{"formula": "aqueous cleavage of the Si-N bond of SiCl(OH)2-NHSiH3 (a cluster model of nitride with leftover Cl) by acid hydrolysis with H3O⁺", "case": "explicit solvation by 3 further H2O, 1 mol dm⁻³ etchant, by an associative mechanism", "xc": "ωB97M-V/C-PCM//B3LYP-D4", "remark": "this method missed its lab check", "Gibbs energy of the product complex relative to the separated reactants (25 °C) [kJ/mol]": -35.8}
{"formula": "the aqueous cleavage of the Si-Si bond of Si(OH)3-SiH3 (a cluster model of silicon) by OH⁻", "case": "1 further explicit water, etchant at 1 mol/L, associative path", "xc": "LC-ωPBE-D3(BJ)/SMD//B3LYP-D4", "remark": "this method missed its lab check; with so few waters the separated reactants lie too high, so the etchant seems too reactive", "Gibbs energy of the product complex relative to the separated reactants (25 °C) [kJ/mol]": -128.2}
{"formula": "Si-N cleavage reaction in silicon nitride wet etching by aqueous HF2⁻ (model cluster Si(NH2)2F-NHSiH3)", "case": "no further explicit waters, etchant at 1 mol/L, associative path", "xc": "LC-ωPBE-D3(BJ)/SMD//B3LYP-D4", "remark": "this method missed its lab check; with so few waters the separated reactants lie too high, so the etchant seems too reactive", "Gibbs energy of the product complex relative to the separated reactants (25 °C) [kJ/mol]": -35.6}
{"formula": "Si-N bond breaking by H3PO4(aq) in SiBN modeled as a Si(NH2)3-NHBH2 cluster", "case": "explicit solvation by 3 further H2O, 1 mol dm⁻³ etchant, by an associative mechanism", "xc": "r2SCAN-D4/SMD//B3LYP-D4", "remark": "this method missed its lab check", "Gibbs energy of the product complex relative to the separated reactants (25 °C) [kJ/mol]": -56.7}
{"formula": "the aqueous cleavage of the Si-Si bond of Si(SiH3)(OH)2-SiH3 (a cluster model of silicon) by F⁻ with NH4⁺", "case": "3 further explicit waters, etchant at 1 mol/L, its parts already together, associative path", "xc": "PBE0-D3(BJ)/SMD//B3LYP-D4", "remark": "this method missed its lab check", "Gibbs energy of the product complex relative to the separated reactants (25 °C) [kJ/mol]": -74.0}
{"formula": "aqueous cleavage of the Si-N bond of SiH(NH2)2-NHSiH3 (a cluster model of hydrogen-rich nitride or polysilazane) by F⁻", "case": "explicit solvation by 3 further H2O, 1 mol dm⁻³ etchant, by an associative mechanism", "xc": "LC-ωPBE-D3(BJ)/SMD//B3LYP-D4", "remark": "this method missed its lab check", "Gibbs energy of the product complex relative to the separated reactants (25 °C) [kJ/mol]": 10.7}
{"formula": "B–O bond scission in B(OH)2-OB(OH)2, a molecular model of B2O3, via acidic hydrolysis with H3O⁺ in water", "case": "explicit solvation by 3 further H2O, 1 mol dm⁻³ etchant, by an associative mechanism", "xc": "ωB97M-V/SMD//B3LYP-D4", "remark": "this method missed its lab check; probably too high, as the hydronium must stay beside the bond", "Gibbs energy of the product complex relative to the separated reactants (25 °C) [kJ/mol]": 28.5}
{"formula": "cleavage of the Si–C bond in SiF3-CH3, a molecular model of low-k organosilicate glass, by the HF2⁻ ion in water", "case": "explicit solvation by 4 further H2O, 1 mol dm⁻³ etchant, by an associative mechanism", "xc": "PBE0-D3(BJ)/SMD//B3LYP-D4", "remark": "this method missed its lab check", "Gibbs energy of the product complex relative to the separated reactants (25 °C) [kJ/mol]": -109.5}